Simulation summary

formula & space group & system & method & result \\
\hline
tetragonal CsKMg₂F₆ & P4/mmm & - & r²SCAN & self-trapped hole (STH) binding energy 1.42 eV; position of the hole polaron level relative to the valence band edge 4.22 eV \\
orthorhombic TlMg₂H₂F₇ & Amm2 & - & HSE & theoretical band-gap energy 5.28 eV \\
rhombohedral Ba₂Sr₂Pd₁₁Cd₂ & R-3m & - & r²SCAN & formation enthalpy -0.50 eV/atom \\
orthorhombic Tl₆Se₂IBr & Pmn2₁ & - & HSE06+D3 & cell volume per atom 32.0 Å3/atom \\
orthorhombic TiW₂B₄ & Immm & - & r²SCAN & cell volume per atom 9.6 Å3/atom \\
tetragonal Hf₂Ir₅Au & P4/mmm & (001) surface & r²SCAN & surface formation energy 2.61 J/m2 \\
orthorhombic GdNiAl₂ & Cmcm & - & r²SCAN & formation enthalpy -0.64 eV/atom \\
vacancy-ordered double perovskite Cs₂SnBr₆ & - & - & r²SCAN & formation enthalpy -1.45 eV/atom \\
trigonal Ni₂Pt₆Al & P-31m & - & GGA-PBE & volumetric mass density 16.77 g/cm^3; cohesive energy of the solid 5.45 eV/atom; electronic density of states at the Fermi level N(E_F) 1.06 per eV per atom \\
SrSi2 & P-3m1 & - & GGA-PBE & total magnetic moment per atom 0.00 Bohr magnetons per atom \\
OV⁰ in 3C-SiC at (+2, +2, −1)% strain & - & - & r²SCAN with broken-symmetry determinants & E_singlet − E_triplet 0.17 eV \\
cubic Ni₂Sc₂O₇ & Fd-3m & - & r²SCAN & volumetric mass density 5.03 g/cm^3; energy above the convex hull of competing phases -31 meV atom⁻¹; cohesive energy of the solid 5.66 eV/atom \\